* VSnS₂Se₂ (#6), isolated sheet, 1-layer: r2SCAN+D3(BJ) near-Fermi-level density of states (DOS, window half-width ≈ 0.2 eV) 0.326 states/eV per atom, spin polarization P close to the Fermi level 61.27 %, max. atomic spin moment m_s 1.311 Bohr magnetons
* La₂Ru₂Al (#71), (100) surface, thickness t = 6.0 Å: r2SCAN+SOC (remark: doubtful) near-Fermi-level density of states (DOS, window half-width ≈ 0.2 eV) 0.638 states/eV per atom
* Sr₂Au₃Al₆ (#189), (10-10) surface, thickness t = 20.6 Å: r2SCAN near-Fermi-level density of states (DOS, window half-width ≈ 0.2 eV) 0.438 states/eV per atom
* ordered Hf₀.₅Ti₁.₅CN (#160): optB86b-vdW near-Fermi-level density of states (DOS, window half-width ≈ 0.2 eV) 0.336 states/eV per atom
* V₂RhC (#160), (11-20) surface, thickness t = 5.7 Å: r2SCAN near-Fermi-level density of states (DOS, window half-width ≈ 0.2 eV) 0.871 states/eV per atom
* TaPt₅ (#65), (010) surface, thickness t = 5.9 Å: HSE06 near-Fermi-level density of states (DOS, window half-width ≈ 0.2 eV) 0.375 states/eV per atom
* Ni₃Si₄ (#12): MS1 near-Fermi-level density of states (DOS, window half-width ≈ 0.2 eV) 0.323 states/eV per atom
* NbIrB₃ (#63), (001) surface, thickness t = 4.7 Å: PBEsol near-Fermi-level density of states (DOS, window half-width ≈ 0.2 eV) 0.542 states/eV per atom
* PtAl, thin (110)-oriented layer, thickness ~9 Å, Si replacing the outermost Al atoms: LDA near-Fermi-level density of states (DOS, window half-width ≈ 0.2 eV) 0.410 states/eV per atom
* Na₂Fe₂OSe₂ (#139), (100) surface, thickness t = 6.0 Å: PBEsol near-Fermi-level density of states (DOS, window half-width ≈ 0.2 eV) 0.661 states/eV per atom, spin polarization P close to the Fermi level -38.94 %, max. atomic spin moment m_s 3.124 Bohr magnetons
* PtNi₃ (#166), (10-10) surface, thickness t = 6.8 Å: r2SCAN+rVV10 near-Fermi-level density of states (DOS, window half-width ≈ 0.2 eV) 0.853 states/eV per atom, spin polarization P close to the Fermi level -60.06 %, max. atomic spin moment m_s 1.067 Bohr magnetons
* Au₂AgCuIn (#160), (11-20) surface, thickness t = 5.9 Å: HSE06 (remark: doubtful) near-Fermi-level density of states (DOS, window half-width ≈ 0.2 eV) 0.236 states/eV per atom
* Ta₄TiC₅ (#71): vdW-DF-C09 near-Fermi-level density of states (DOS, window half-width ≈ 0.2 eV) 0.298 states/eV per atom
* NbCoAl (#62), (100) surface, thickness t = 12.1 Å: r2SCAN near-Fermi-level density of states (DOS, window half-width ≈ 0.2 eV) 0.848 states/eV per atom
* FrCuAs (#12): PBEsol near-Fermi-level density of states (DOS, window half-width ≈ 0.2 eV) 0.691 states/eV per atom, Hill-averaged shear modulus G_H 11.02 GPa, modulus of elasticity (Hill average) 28.55 GPa, VRH Poisson's ratio 0.296, isotropic aggregate V_P 2.424 km s⁻¹, isotropic aggregate V_S 1.305 km s⁻¹
* PdSeS (#156), isolated sheet, 5L: r2SCAN near-Fermi-level density of states (DOS, window half-width ≈ 0.2 eV) 0.320 states/eV per atom
* ordered In₀.₅Ga₁.₅NSb (#160): HSE06 near-Fermi-level density of states (DOS, window half-width ≈ 0.2 eV) 0.172 states/eV per atom
* FeCuAl (#129), (100) surface, thickness t = 4.4 Å: SCAN+rVV10 near-Fermi-level density of states (DOS, window half-width ≈ 0.2 eV) 0.537 states/eV per atom, spin polarization P close to the Fermi level -32.16 %, max. atomic spin moment m_s 3.006 Bohr magnetons
* Ag₂AsS₃ (#44), (010) surface, thickness t = 17.1 Å: r2SCAN+D3(BJ)-ATM near-Fermi-level density of states (DOS, window half-width ≈ 0.2 eV) 0.345 states/eV per atom
* RhNi₃ (#221): PBEsol+SOC near-Fermi-level density of states (DOS, window half-width ≈ 0.2 eV) 1.721 states/eV per atom, max. atomic spin moment m_s 0.645 Bohr magnetons, magnitude of the largest atomic orbital magnetic moment 0.050 Bohr magnetons
* CrB-type VB, (100) surface, thickness t = 4.5 Å: SCAN+rVV10 near-Fermi-level density of states (DOS, window half-width ≈ 0.2 eV) 0.763 states/eV per atom
* TaMo (P4/nmm), (100) surface, 9.6 Å film: PBEsol (remark: doubtful) near-Fermi-level density of states (DOS, window half-width ≈ 0.2 eV) 0.966 states/eV per atom
* Ta2W3Si10 (C2/m), (100) surface, 12.5 Å film: LDA near-Fermi-level density of states (DOS, window half-width ≈ 0.2 eV) 0.391 states/eV per atom
* VCr₂Mn (#139), (100) surface, thickness t = 6.0 Å: PBEsol (remark: doubtful) near-Fermi-level density of states (DOS, window half-width ≈ 0.2 eV) 1.150 states/eV per atom, spin polarization P close to the Fermi level -9.45 %, max. atomic spin moment m_s 1.485 Bohr magnetons